Crystal  Space group  Case  Theory  Remark  Result
ZrNi₂Ge₂  #139  -  revTPSS  doubtful: it includes the strain energy of another functional's geometry  energy of formation -0.7 eV per atom
Ni₂AsSe₂  -  free-standing 2D crystal, 2L, θ = 180°, Se atop As  DFT-r2SCAN  -  work function 5.4 eV
molybdenum dinitride  #187  -  PET-OMAD-S (machine-learned potential)  -  volume 9 Å³ per atom
KNaIn₂As₂  #11  (2+2) SL  SevenNet-0 (machine-learned potential)  -  shear modulus (Hill average) 8.89 GPa; Young's modulus (Hill average) 23.26 GPa; Poisson's ratio (Hill average) 0.308; longitudinal speed of sound in a polycrystal 2.817 km/s; transverse speed of sound in a polycrystal 1.484 km/s; elastic Debye temperature 158.5 K
Ga₂TeSe  -  free-standing 2D crystal  PET-MAD-S 1.6+D3(BJ) (machine-learned potential)  -  energy of formation -0.5 eV per atom
HfFeZn₄  #216  -  SevenNet-0 (machine-learned potential)  -  shear modulus (Hill average) 27.40 GPa; Young's modulus (Hill average) 76.27 GPa; elastic constant C11 153.5 GPa; elastic constant C12 99.19 GPa; elastic constant C44 27.58 GPa; Poisson's ratio (Hill average) 0.392
fluorite-type PtIn₂  -  -  DFT-PBEsol  -  energy of formation -0.5 eV per atom
CdHgO₂  #51  (1+1) SL  PBEsol+D3  -  calculated band gap 0.0 eV